Calculated properties

ZB GaAs (110), t_film = 12.1 Å by GGA-PBEsol → electron affinity 4.11 eV; vs lab value: electron affinity 4.07 eV (single crystal, (110) face, photoelectric threshold minus gap)